First-principles data

compound & symmetry & system & theory & result \\
\hline
Pd2Al & Pnma & - & r²SCAN & phonon-limited resistivity at 300 K along the best direction in r2SCAN, with any correction for spin-orbit coupling 10.13 μΩ cm \\
SmCuSb2 & P4/nmm & (101) surface & GGA-PBEsol & surface energy 0.90 J/m2 \\
antiperovskite Er$_{3}$InN & - & - & GGA-PBEsol & bulk modulus 101 GPa \\
Sc3Zr2N4 & C2/m & (101) surface & r²SCAN & surface energy 1.59 J/m2 \\
orthorhombic V$_{10}$Ge$_{3}$Si$_{3}$ & Fmm2, orthorhombic & - & GGA-PBEsol & bulk modulus 199 GPa \\
orthorhombic Pd$_{2}$Au$_{3}$In$_{3}$ & Pbam, orthorhombic & - & r2SCAN+rVV10 & net magnetic moment 0.00 μB/atom \\
3R-AgInO$_{2}$ & - & - & r²SCAN & net magnetic moment 0.00 μB/atom \\
orthorhombic Ti$_{4}$InC$_{2}$ & Cmcm, orthorhombic & - & r²SCAN & density 5.65 g/cm³; energy above competing phases 125 meV/atom; cohesive energy 5.85 eV/atom; states at Fermi level 0.54 per eV per atom \\
monoclinic Ca$_{5}$Ge$_{2}$N$_{6}$ & C2/c, monoclinic & - & HSE & theoretical band gap 3.19 eV \\
tetragonal AuSn$_{5}$As$_{4}$ & I4/mmm, tetragonal & - & r²SCAN & formation energy -0.05 eV/atom \\
tetragonal Sc$_{4}$SiSe$_{3}$ & I4/mmm, tetragonal & - & r²SCAN & shear modulus 56 GPa; Young's modulus 138 GPa \\
cubic Sc$_{4}$Os$_{7}$Ge$_{6}$ & Im$\bar{3}$m, cubic & - & GGA-PBEsol & density 12.22 g/cm³; energy above competing phases 46 meV/atom; states at Fermi level 0.91 per eV per atom \\